DFT (r2SCAN) gives Ag1 Ti2 Zn3 (space group P4/mmm, no. 123) a Ti-site V_zz of 1.35 ×10²¹ V/m², a titanium electric field gradient (EFG) asymmetry parameter of 0.00, a magnitude of e²qQ/h at the Ti site of 8.07 MHz, a max. NQR freq. (Ti) of 1.73 MHz, an Ag-site V_zz of 2.28 ×10²¹ V/m² and a silver electric field gradient (EFG) asymmetry parameter of 0.00. DFT (r2SCAN) gives Ni2 Pd1 Y4 (space group I-42d, no. 122) an Y-site V_zz of -2.37 ×10²¹ V/m², an yttrium electric field gradient (EFG) asymmetry parameter of 0.76, a Ni-site V_zz of -7.20 ×10²¹ V/m², a nickel electric field gradient (EFG) asymmetry parameter of 0.53, a magnitude of e²qQ/h at the Ni site of 28.2 MHz and a max. NQR freq. (Ni) of 14.8 MHz. r2SCAN+rVV10 predicts that C12H12N2O2S2Zn (space group Fdd2, no. 43) has a S-site V_zz of 19.0 ×10²¹ V/m², a sulfur electric field gradient (EFG) asymmetry parameter of 0.06, a magnitude of e²qQ/h at the S site of 31.8 MHz and a max. NQR freq. (S) of 15.9 MHz. DFT (r2SCAN) gives Al1 Au1 Cu2 Zn1 (space group P2_1/m, no. 11) a Zn-site V_zz of -5.05 ×10²¹ V/m², a zinc electric field gradient (EFG) asymmetry parameter of 0.32, a magnitude of e²qQ/h at the Zn site of 14.9 MHz, a max. NQR freq. (Zn) of 4.38 MHz, an Al-site V_zz of -1.59 ×10²¹ V/m² and an aluminum electric field gradient (EFG) asymmetry parameter of 0.58. DFT (r2SCAN) gives Mg2 N6 Sc1 Ta3 (space group C2/m, no. 12) a Mg-site V_zz of -0.07 ×10²¹ V/m², a magnesium electric field gradient (EFG) asymmetry parameter of 0.39, a magnitude of e²qQ/h at the Mg site of 0.331 MHz, a max. NQR freq. (Mg) of 0.097 MHz, a Sc-site V_zz of 0.73 ×10²¹ V/m² and a scandium electric field gradient (EFG) asymmetry parameter of 0.57. DFT (r2SCAN) gives La1 Mg3 Ru1 (space group P2_1/m, no. 11) a La-site V_zz of 23.9 ×10²¹ V/m², a lanthanum electric field gradient (EFG) asymmetry parameter of 0.23, a magnitude of e²qQ/h at the La site of 119 MHz, a max. NQR freq. (La) of 25.4 MHz, a Ru-site V_zz of 15.2 ×10²¹ V/m² and a ruthenium electric field gradient (EFG) asymmetry parameter of 0.20. DFT (r2SCAN) predicts that Cu2 Fe1 In1 S4 (space group I-42m, no. 121) has a Cu-site V_zz of -0.81 ×10²¹ V/m², a copper electric field gradient (EFG) asymmetry parameter of 0.20, a magnitude of e²qQ/h at the Cu site of 4.30 MHz, a max. NQR freq. (Cu) of 2.17 MHz, a Fe-site V_zz of -0.78 ×10²¹ V/m² and an iron electric field gradient (EFG) asymmetry parameter of 0.34. r2SCAN+rVV10 predicts that Bi1 K2 Rb4 Sb1 (space group P-6m2, no. 187) has a Bi-site V_zz of 8.29 ×10²¹ V/m², a bismuth electric field gradient (EFG) asymmetry parameter of 0.00, a magnitude of e²qQ/h at the Bi site of 84.6 MHz, a max. NQR freq. (Bi) of 14.1 MHz, a Sb-site V_zz of 2.42 ×10²¹ V/m² and an antimony electric field gradient (EFG) asymmetry parameter of 0.00. DFT (r2SCAN) gives Ru3 Ta4 W1 (space group I4/mmm, no. 139) a Ta-site V_zz of 0.42 ×10²¹ V/m², a tantalum electric field gradient (EFG) asymmetry parameter of 0.31, a magnitude of e²qQ/h at the Ta site of 32.0 MHz, a max. NQR freq. (Ta) of 6.80 MHz, a W-site V_zz of 2.69 ×10²¹ V/m² and a tungsten electric field gradient (EFG) asymmetry parameter of 0.00. r2SCAN+rVV10 predicts that C12H10N2O5Pb (space group Cc, no. 9) has a Pb-site V_zz of -11.8 ×10²¹ V/m² and a lead electric field gradient (EFG) asymmetry parameter of 0.33. DFT (r2SCAN) predicts that Ag2 Gd1 Zn3 (space group P6/mmm, no. 191) has a Zn-site V_zz of -3.08 ×10²¹ V/m², a zinc electric field gradient (EFG) asymmetry parameter of 0.59, a magnitude of e²qQ/h at the Zn site of 9.09 MHz and a max. NQR freq. (Zn) of 2.57 MHz. DFT (r2SCAN) predicts that In1 S1 Zr3 (space group Cmcm, no. 63) has an In-site V_zz of 10.7 ×10²¹ V/m², an indium electric field gradient (EFG) asymmetry parameter of 0.60, a magnitude of e²qQ/h at the In site of 201 MHz, a max. NQR freq. (In) of 32.4 MHz, a S-site V_zz of -1.64 ×10²¹ V/m² and a sulfur electric field gradient (EFG) asymmetry parameter of 0.55. DFT (r2SCAN) predicts that Sc2Co4Ga3 (space group Cmce) has a Sc-site V_zz of 2.55 ×10²¹ V/m², a scandium electric field gradient (EFG) asymmetry parameter of 0.15, a magnitude of e²qQ/h at the Sc site of 13.6 MHz and a max. NQR freq. (Sc) of 2.90 MHz. DFT (r2SCAN) predicts that Ir1 Ni1 Pt2 (space group Cmmm, no. 65) has a Ni-site V_zz of -5.94 ×10²¹ V/m², a nickel electric field gradient (EFG) asymmetry parameter of 0.49, a magnitude of e²qQ/h at the Ni site of 23.3 MHz and a max. NQR freq. (Ni) of 12.1 MHz. DFT (r2SCAN) predicts that Ga1 Ti2 Zn3 (space group Pmm2, no. 25) has a Ga-site V_zz of 6.37 ×10²¹ V/m², a gallium electric field gradient (EFG) asymmetry parameter of 0.06, a magnitude of e²qQ/h at the Ga site of 26.3 MHz and a max. NQR freq. (Ga) of 13.2 MHz. r2SCAN+rVV10 predicts that BaCdI4 (space group I41/amd) has an I-site V_zz of 31.8 ×10²¹ V/m², an iodine electric field gradient (EFG) asymmetry parameter of 0.49, a magnitude of e²qQ/h at the I site of 528 MHz and a max. NQR freq. (I) of 152 MHz. r2SCAN+U predicts that KTl2MoF6 (space group Fm-3m) has a K-site V_zz of 0.00 ×10²¹ V/m², a Tl-site V_zz of 0.00 ×10²¹ V/m², a Mo-site V_zz of 0.00 ×10²¹ V/m², a F-site V_zz of 5.13 ×10²¹ V/m² and a fluorine electric field gradient (EFG) asymmetry parameter of 0.00. r2SCAN+rVV10 gives C6H8CuIN2 (space group P21/c) a Cu-site V_zz of -4.89 ×10²¹ V/m², a copper electric field gradient (EFG) asymmetry parameter of 0.60, a magnitude of e²qQ/h at the Cu site of 26.0 MHz, a max. NQR freq. (Cu) of 13.8 MHz, an I-site V_zz of 26.8 ×10²¹ V/m² and an iodine electric field gradient (EFG) asymmetry parameter of 0.98. DFT (r2SCAN) predicts that Ag1 Pt4 (space group Immm, no. 71) has an Ag-site V_zz of 2.56 ×10²¹ V/m² and a silver electric field gradient (EFG) asymmetry parameter of 0.60. r2SCAN+U gives Ba1 Mn2 O8 V2 (space group I4_1/acd, no. 142) a Ba-site V_zz of -1.07 ×10²¹ V/m², a barium electric field gradient (EFG) asymmetry parameter of 0.00, a magnitude of e²qQ/h at the Ba site of 6.10 MHz, a max. NQR freq. (Ba) of 3.05 MHz, a Mn-site V_zz of 1.47 ×10²¹ V/m² and a manganese electric field gradient (EFG) asymmetry parameter of 0.76. DFT (r2SCAN) predicts that P2 Rh4 Y1 (space group P4_2/mnm, no. 136) has an Y-site V_zz of 7.30 ×10²¹ V/m², an yttrium electric field gradient (EFG) asymmetry parameter of 0.89, a Rh-site V_zz of -5.90 ×10²¹ V/m², a rhodium electric field gradient (EFG) asymmetry parameter of 0.63, a P-site V_zz of 0.84 ×10²¹ V/m² and a phosphorus electric field gradient (EFG) asymmetry parameter of 0.38. r2SCAN+rVV10 gives Ga2 Ge1 Po1 (space group I-42d, no. 122) a Ga-site V_zz of -13.5 ×10²¹ V/m², a gallium electric field gradient (EFG) asymmetry parameter of 0.48, a magnitude of e²qQ/h at the Ga site of 55.7 MHz, a max. NQR freq. (Ga) of 28.9 MHz, a Ge-site V_zz of -0.82 ×10²¹ V/m² and a germanium electric field gradient (EFG) asymmetry parameter of 0.00. r2SCAN+U gives Mn1 Na1 O4 V1 (space group Pnma, no. 62) a Na-site V_zz of 1.23 ×10²¹ V/m², a sodium electric field gradient (EFG) asymmetry parameter of 0.95, a magnitude of e²qQ/h at the Na site of 3.10 MHz, a max. NQR freq. (Na) of 1.77 MHz, a Mn-site V_zz of 5.68 ×10²¹ V/m² and a manganese electric field gradient (EFG) asymmetry parameter of 0.71. r2SCAN+rVV10 predicts that CsYZnSe3 (space group Cmcm) has a Cs-site V_zz of 5.55 ×10²¹ V/m², a cesium electric field gradient (EFG) asymmetry parameter of 0.47, a magnitude of e²qQ/h at the Cs site of 0.461 MHz, a max. NQR freq. (Cs) of 0.096 MHz, an Y-site V_zz of 3.07 ×10²¹ V/m² and an yttrium electric field gradient (EFG) asymmetry parameter of 0.21.